Simulation summary

Compound & Symmetry & System & Method & Remark & Result \\
\hline
Cu$_2$Pt$_3$W & P4/mmm & (110) surface, 7.8 Å film & MS-PBEl & - & electronic DOS in a window of about ±0.2 eV centered on the Fermi energy 0.680 states/eV per atom \\
CuAu$_3$Hf$_2$ & P4mm & (110) surface, 4.9 Å film & r2SCAN & doubtful & electronic DOS in a window of about ±0.2 eV centered on the Fermi energy 0.295 states/eV per atom \\
Zr2TiNi & P4mm & (110) surface, 4.4 Å film & PBEsol & - & electronic DOS in a window of about ±0.2 eV centered on the Fermi energy 1.257 states/eV per atom \\
ordered CoGe$_{0.2}$Si$_{0.8}$ & P4/m & - & r2SCAN & - & electronic DOS in a window of about ±0.2 eV centered on the Fermi energy 0.615 states/eV per atom \\
ordered Mg$_{0.5}$Cd$_{0.5}$Te & C2/m & - & r2SCAN & - & electronic DOS in a window of about ±0.2 eV centered on the Fermi energy 0.181 states/eV per atom \\
Co$_8$Fe & I4/mmm & (100) surface, 3.7 Å film & HSE06 & doubtful: the run may have ended in a false, metastable or unconverged electronic or spin state & electronic DOS in a window of about ±0.2 eV centered on the Fermi energy 0.190 states/eV per atom; spin polarization P close to the Fermi level -10.57 %; maximum site-projected spin moment 3.159 μ_B \\
V$_2$NbC & Cmcm & (010) surface, 4.4 Å film & PBEsol & - & electronic DOS in a window of about ±0.2 eV centered on the Fermi energy 1.316 states/eV per atom \\
CoHfGe & Pnma & (001) surface, 14.2 Å film & r2SCAN & - & electronic DOS in a window of about ±0.2 eV centered on the Fermi energy 0.811 states/eV per atom \\
InCu$_2$Nd & Fm-3m & (110) surface, 4.7 Å film & TM & - & electronic DOS in a window of about ±0.2 eV centered on the Fermi energy 1.242 states/eV per atom; spin polarization P close to the Fermi level 48.13 %; maximum site-projected spin moment 3.274 μ_B \\
CuRbFCl$_2$ & I4/mcm & (100) surface, 3.6 Å film & r2SCAN+D4 & doubtful: the k-mesh, or the interpolation on it, may be too coarse & electronic DOS in a window of about ±0.2 eV centered on the Fermi energy 0.256 states/eV per atom \\
CuNiCa$_2$ & R3m & - & LDA & - & electronic DOS in a window of about ±0.2 eV centered on the Fermi energy 0.690 states/eV per atom \\
Au3Sn4 & - & (100) film, about 8 Å thick (on the ordered crystal's own axes) & PBEsol & - & electronic DOS in a window of about ±0.2 eV centered on the Fermi energy 0.512 states/eV per atom \\
Co$_2$CaSi$_2$ & I4/mmm & (100) surface, 11.5 Å film & HSE06 & - & electronic DOS in a window of about ±0.2 eV centered on the Fermi energy 0.347 states/eV per atom \\
AlRu$_5$Ti$_4$ & P4/mmm & (101) surface, 11.9 Å film & PBEsol & - & electronic DOS in a window of about ±0.2 eV centered on the Fermi energy 0.423 states/eV per atom \\
Pd$_2$Pt$_5$Fe$_5$ & - & slab cut parallel to the (100) plane, about 12 Å thick (on the ordered crystal's own axes), with Co for the outermost Fe & HSE06 & - & electronic DOS in a window of about ±0.2 eV centered on the Fermi energy 0.381 states/eV per atom; spin polarization P close to the Fermi level -27.00 %; maximum site-projected spin moment 3.630 μ_B \\
ZnNi$_4$O$_5$ & Immm & (001) surface, 21.9 Å film & PBEsol & not the ground state; doubtful: the cells may be in different spin or electronic states, so their differences needn't come from the stated change & electronic DOS in a window of about ±0.2 eV centered on the Fermi energy 0.544 states/eV per atom; spin polarization P close to the Fermi level -37.72 %; maximum site-projected spin moment 1.499 μ_B \\
anti-rutile Ti$_2$N & - & (101) surface, 5.1 Å film & N12 & - & electronic DOS in a window of about ±0.2 eV centered on the Fermi energy 1.107 states/eV per atom \\
Au$_5$Ta & C2/m & (110) surface, 11.1 Å film & optPBE-vdW & - & electronic DOS in a window of about ±0.2 eV centered on the Fermi energy 0.505 states/eV per atom \\
AuAg$_3$Se$_2$ & R32 & - & PBEsol & - & electronic DOS in a window of about ±0.2 eV centered on the Fermi energy 0.068 states/eV per atom; G$_{VRH}$ 11.09 GPa; Hill-averaged Young's modulus 31.61 GPa; elastic tensor component C$_{11}$ 72.23 GPa; elastic tensor component C$_{12}$ 58.24 GPa; elastic tensor component C$_{13}$ 58.48 GPa \\
YPd2Sn & P63/mmc & (10-10) surface, 7.8 Å film & r2SCAN & - & electronic DOS in a window of about ±0.2 eV centered on the Fermi energy 0.695 states/eV per atom \\
CrW & - & slab cut parallel to the (001) plane, about 13 Å thick ({110} on the underlying cubic axes), with Ti for the outermost Cr & HSE06 & - & electronic DOS in a window of about ±0.2 eV centered on the Fermi energy 0.440 states/eV per atom \\
orthorhombic NiMnGe & - & (010) surface, 7.3 Å film & LDA & doubtful & electronic DOS in a window of about ±0.2 eV centered on the Fermi energy 0.722 states/eV per atom \\
NbRhSe$_2$Te$_2$ & Pm & - & MVS & - & electronic DOS in a window of about ±0.2 eV centered on the Fermi energy 0.115 states/eV per atom \\
Sn$_2$AlTi$_5$ & I4/mcm & (101) surface, 11.5 Å film & r2SCAN+D3(BJ)-ATM & - & electronic DOS in a window of about ±0.2 eV centered on the Fermi energy 1.103 states/eV per atom \\
Ti2GaGe3 & Amm2 & - & r2SCAN & - & electronic DOS in a window of about ±0.2 eV centered on the Fermi energy 0.310 states/eV per atom \\
ordered Ge$_{2.5}$Si$_{1.5}$C & Imm2 & (010) surface, 5.4 Å film & r2SCAN & - & electronic DOS in a window of about ±0.2 eV centered on the Fermi energy 0.241 states/eV per atom \\
ordered Zr$_{0.5}$Ti$_{1.5}$N & Amm2 & (010) surface, 3.5 Å film & MS1 & - & electronic DOS in a window of about ±0.2 eV centered on the Fermi energy 0.775 states/eV per atom \\
SnTaSe$_2$ & P-6m2 & (11-20) surface, 8.5 Å film & PBEsol & - & electronic DOS in a window of about ±0.2 eV centered on the Fermi energy 0.382 states/eV per atom \\
ZnCaGe & P6$_3$/mmc & (11-20) surface, 6.4 Å film & HSE06 & - & electronic DOS in a window of about ±0.2 eV centered on the Fermi energy 0.251 states/eV per atom \\
ordered Hf$_{1.5}$Zr$_{0.5}$Rh & P4/mmm & (110) surface, 9.2 Å film & BEEF-vdW & - & electronic DOS in a window of about ±0.2 eV centered on the Fermi energy 0.814 states/eV per atom \\
Al$_2$Mn$_2$V$_3$ & R-3m & - & r2SCAN & doubtful & electronic DOS in a window of about ±0.2 eV centered on the Fermi energy 0.607 states/eV per atom; spin polarization P close to the Fermi level 21.71 %; maximum site-projected spin moment 2.883 μ_B \\
Zn$_4$CoHf$_5$ & P4/mmm & (110) surface, 4.6 Å film & r2SCAN+rVV10 & - & electronic DOS in a window of about ±0.2 eV centered on the Fermi energy 0.983 states/eV per atom \\